First-principles data

When a neutral yttrium-site vacancy in Y2CrMnO6 [P21/c] (40-atom host supercell) is calculated with DFT-PBEsol (remark: not the ground state), the total magnetization of the cell is 25 Bohr magnetons and the largest local magnetic moment (spin contribution) is 2.937 Bohr magnetons.
When Mg5PdAl [P4/mmm] is calculated with DFT-r2SCAN, the lattice parameter a is 4.518 Å and the c is 6.979 Å.
We ran DFT-PBEsol on a neutral sulfur-site vacancy (site 2 of 4) in a sheet of SnPt3S8 (36-atom host supercell) (remark: doubtful) and found that its EA is 5.19 eV.
We ran SOGGA11 on Cd4S3Se [Pmmm] and found that its G_Hill is 36.97 GPa, its Young's modulus E in the Hill approximation is 95.91 GPa, its Poisson's ratio (Voigt–Reuss–Hill average) is 0.297, its longitudinal sound velocity vl (polycrystalline) is 4.554 km/s, its transverse sound velocity vt of the polycrystalline aggregate is 2.446 km/s and its elastic-constant Debye temperature TD is 294.8 K.